* gaseous AsMe2(SiMe3), name: dimethyl(trimethylsilyl)arsine: ωB97M-V//ωB97X-D3(BJ) As 4p component of the MO emptied upon vertical ionization 65 %, C 2p component of the MO emptied upon vertical ionization 9 %, H 1s component of the MO emptied upon vertical ionization 8 %, Si 3p component of the MO emptied upon vertical ionization 8 %, As 4s component of the MO emptied upon vertical ionization 8 %, √⟨r²⟩ of the orbital emptied upon vertical ionization 1.9 Å